Computed values

Tantalum substituting for hafnium paired with magnesium substituting for hafnium in HfO2 (space group Pca2_1) (charge state -2, total spin 1/2, approximate point group C1) was studied in DD-PBE0 on HSE06 geometries (remark: the electron may be partly the host's own), where its net spin on all the Hf atoms equals 0.07 electrons, its net spin on all the Mg atoms equals 0.00 electrons, its net spin on all the O atoms equals 0.24 electrons and its net spin on all the Ta atoms equals 0.70 electrons.